First-principles data

With r²SCAN, we obtain for monoclinic Pt₆RhTi₂ in C2/m a lightness (L*) of 83, a colour parameter a* of 0.00, a CIELAB b* of -1 and a C* (CIELAB color) of 1.

Calculations on C12H10N2S2 in P21 with r²SCAN+rVV10 yield a second-order elastic constant C11 of 15.2 GPa, a second-order elastic constant C12 of 13.5 GPa, a second-order elastic constant C13 of 5.5 GPa, a second-order elastic constant C22 of 26.7 GPa, a second-order elastic constant C23 of 3.8 GPa and a second-order elastic constant C33 of 18.0 GPa.

With r²SCAN, we obtain for tetragonal CuNaTe in P4/nmm a density of 5.26 g/cm³.

Calculations on monoclinic Dy₃NTe₃ in P2₁/c with r²SCAN+rVV10 yield a number of electrons in occupied 5d states per Dy atom of 1.8, a band center ε_5d − E_VBM of occupied Dy states of -2.83 eV, a number of electrons in occupied 2p states per N atom of 4.1, a band center ε_2p − E_VBM of occupied N states of -2.72 eV, a number of electrons in occupied 5s states per Te atom of 1.7 and a band center ε_5s − E_VBM of occupied Te states of -10.66 eV.

With r²SCAN, we obtain for tetragonal InAuTiHf in P4mm an ε1 at 633 nm of -0.28 and an ε2 at 633 nm of 16.

Calculations on rhombohedral Ca₇SeCl₁₂ in R3̄ with r²SCAN+rVV10 yield a conduction-band effective mass of 0.98 mₑ.

With r²SCAN, we obtain for monoclinic Pt₈NiW₂ in C2/m (remark: metallic, and in good metals electrons carry most of the heat) a Pugh's ductility index (B/G) of 2.68, a longitudinal speed of sound of 4.45 km s⁻¹, a transverse acoustic velocity of 2.22 km s⁻¹, an average sound velocity of 2.49 km s⁻¹, a Debye characteristic temperature of 301 K and a minimum lattice thermal conductivity κ_min of 0.81 W m⁻¹ K⁻¹.

Calculations on monoclinic Al₄Au₂La₃ in C2/m with r²SCAN yield a V/N of 24.4 Å³/atom.

With r²SCAN, we obtain for NbCo2Zn in P4/mmm a volume-normalised absorption cross-section of a small spherical particle in water over 400–700 nm of 11 μm²/μm³ and a volume-normalised absorption cross-section of a small spherical particle in water over 700–1350 nm of 4.4 μm²/μm³.

With r²SCAN+rVV10, we obtain for monoclinic ScTlLiBr₅ in C2/c a V/N of 30.3 Å³/atom.

Calculations on orthorhombic In₂CaS₄ in Cccm with r²SCAN yield an incompressibility of 40 GPa.

Calculations on Y4Pd3Al16 in P4/mmm with r²SCAN yield an average Bader volume of Y of 15.8 Å^3, an average Bader volume of Pd of 33.1 Å^3 and an average Bader volume of Al of 16.2 Å^3.

With r²SCAN+U shifted to the HSE06 gap, we obtain for perovskite ScCeO₃ an index of refraction for a-polarized light (589 nm) of 2.08, an index of refraction along b at a wavelength of 589 nm of 2.06 and an index of refraction along c at a wavelength of 589 nm of 2.09.

Calculations on tetragonal Al₈Co₄Y in I4/mmm with r²SCAN yield a saturation magnetization of 0.19 T and an electron spin polarisation at εF of -24 %.

Calculations on rhombohedral SnAu₄Mg₂Y in R3̄m with r²SCAN yield a V/N of 20.3 Å³/atom.

With r²SCAN+U+rVV10 shifted to the HSE06 gap, we obtain for tetragonal Pa₆FeCl₁₅ in I4/mmm a theoretical E_onset − Eg of 0.20 eV, an absorption threshold for vertical transitions at α = 10 μm⁻¹ of 1.33 eV, an α_direct at λ = 589 nm of 15 per μm and an ideal solar conversion efficiency of a 0.5 micron thick PV cell without phonon-assisted absorption of 25.3 %.

With r²SCAN+rVV10, we obtain for cubic GaAgFr₂Cl₆ in Fm3̄m a number of electrons in occupied 4d states per Ag atom of 9.9, a band center ε_4d − E_VBM of occupied Ag states of -1.79 eV, a number of electrons in occupied 4s states per Ga atom of 0.9, a band center ε_4s − E_VBM of occupied Ga states of -7.59 eV, a number of electrons in occupied 4p states per Ga atom of 1.5 and a number of electrons in occupied 3p states per Cl atom of 5.6.

Calculations on tetragonal SnAl₃Ni₁₂ in P4/mmm with r²SCAN yield a net spin moment of 0.19 μ_B/atom.

Calculations on cubic Nb₂TaZr in Fm3̄m with r²SCAN yield an ωp of 7.53 eV, an rms electron group velocity at EF of 5.02 ×10⁵ m/s and a figure of merit ρ0λ of 4.69 ×10⁻¹⁶ Ω m².

With r²SCAN, we obtain for tetragonal Sn₄CuPd₃Ba₂ in P4̄m2 a Vzz at the Ba nucleus of 2.56 ×10²¹ V/m², an asymmetry parameter of the electric field gradient at Ba of 0.02, a Ba quadrupolar coupling constant CQ (absolute value) of 14.6 MHz, a highest ν_NQR(Ba) of 7.32 MHz, a Vzz at the Cu nucleus of 0.83 ×10²¹ V/m² and an asymmetry parameter of the electric field gradient at Cu of 0.00.

With r²SCAN+U, we obtain for Cs2VW3O12 in R-3m a W–O nearest-neighbor distance of 1.87 Å, a V–O nearest-neighbor distance of 1.91 Å and a Cs–O nearest-neighbor distance of 3.21 Å.

Calculations on monoclinic HoKSiS₄ in P2₁ with r²SCAN yield an electron DOS effective mass of 2.3 mₑ, a 300 K effective density of conduction-band states NC of 8.8e+19 cm^-3, a CB1–CB2 separation of 0.38 eV, a mh of 2.0 mₑ, a mdh* of 3.7 mₑ and an effective density of states in the valence band at 300 K of 1.8e+20 cm^-3.

Calculations on Y3GaSi3 in Imm2 with r²SCAN yield a bare conduction-electron plasma energy Ep of 3.22 eV, a minimum unscreened plasma energy over polarizations of 2.50 eV, a lowest plasmon excitation energy of 15.01 eV, a percentage of solar radiation absorbed by an opaque slab of 49 %, a daylight transmittance of a 10 nm film of 22 % and a hyperbolic spectral bandwidth Δ(ħω) of 0.00 eV.

Calculations on monoclinic Cu₂CsI₂Cl in P2₁/m with r²SCAN+rVV10 yield an E_hull of 7 meV atom⁻¹, a cohesive energy of the solid of 3.11 eV/atom, a density of 4.99 g/cm³ and a ΔEf with SOC of -0.894 eV/atom.